We ran scalar-relativistic CCSD(T) on an isolated system of one neutral krypton atom and one neutral rhodium atom (lowest electronic state found, relative to the separate atoms) (remark: not checked against measurements) and found that its interatomic potential at 0.45 Å is 3347.5 eV, its interatomic potential at 0.6 Å is 1315.8 eV, its interatomic potential at 0.7 Å is 787.7 eV, its interatomic potential at 0.8 Å is 488.7 eV, its interatomic potential at 0.9 Å is 303.5 eV and its interatomic potential at 1 Å is 188.0 eV.

We ran DFT-r2SCAN on an O atom (bonded to 2 In and 1 Zn; 3.39 Å from the defect) (the higher in shift of 2 such) at an O vacancy (charge +2; the missing O was bonded to 4 In; nearest metals In at 2.1 Å, In at 2.2 Å, In at 2.6 Å, In at 2.9 Å and In at 3.5 Å) in amorphous mixed oxide of indium, gallium and zinc in the atomic proportions 2:1:1 (remark: not checked against measurements; a learned potential made the glass; without the cell's charged background, about 0.2 eV higher per unit of positive charge; with the core hole its sign may differ) and found that its O 1s binding energy shift without final-state effects, relative to the O average in the defect-free film is -0.10 eV and its initial-state ΔBE(O 1s) vs. the same atom without the defect is -0.13 eV.

We ran r2SCAN with semicore states on an O atom (bonded to 1 In, 1 Ga and 2 Zn at 1.90 to 2.19 Å) in InGaZnO4 in the amorphous phase (defect-free, quenched sample 1) (remark: such values missed their lab check; a learned potential made the glass) and found that its ¹⁷O C_Q is 2.38 MHz.

We ran rev-vdW-DF2 on the reaction RuCp2* + O* → Ru(Cp)* + cyclo[CH(O)CHCHCHCH]* on Ru(10-15) (remark: this method missed its lab check; only an estimate, as no saddle converged) and found that its barrier height from the separately adsorbed reactants is 2.10 eV.

We ran DFT-PBEsol on Li2Sb (P-62c) (r2SCAN structure) and found that its ballistic conductance per unit area across the (0001) plane is 0.294 ×10¹⁵ S/m², its ballistic conductance per unit area across the (10-10) plane is 0.0464 ×10¹⁵ S/m², its ballistic conductance per unit area across the (11-20) plane is 0.0474 ×10¹⁵ S/m² and its ballistic conductance per unit area across the (10-11) plane is 0.219 ×10¹⁵ S/m².

When one Kr atom in amorphous SiOCN containing 11 atomic percent hydrogen (modeled as Si40O40N18C10H14) (at one cell's lowest site, centred 2.8 Å from the nearest atom of the undisturbed glass, closest contact Kr to H 2.80 Å) is calculated with PBE0-D3(BJ) on r2SCAN+rVV10 geometries (remark: not checked against measurements; the glass is a bond-switching model), the E_sol (vs. free gas, < 0 if bound) is -0.35 eV.

We ran DFT-HSE06 on Ti on Si's site in GeSi3 (P-4m2) (an ordered alloy, on the 2g site with 2 Si + 2 Ge neighbours at a mean 2.38 Å) (remark: less sure for a partly filled d or f shell; a charge may not be stable; this method missed its lab check) and found that its (0/−) charge transition level above the VBM is 0.82 eV and its (0/−) charge transition level below the CBM is 0.11 eV.

We ran r2SCAN+rVV10 on a Cl atom (bonded to Al of the surface) of reacted SiCl4 (split into Cl3Si (on F) and Cl (on Al)) on F/AlN(0001) at θ = 0.75 F per surface Al (coverage 1.00 per nm²) (remark: the slab has an unscreened polarization field; other products may be lower) and found that its bond length between adsorbate Cl and surface Al is 2.30 Å and its height above the topmost non-hydrogen atom of the adsorbate-free surface is 0.1 Å.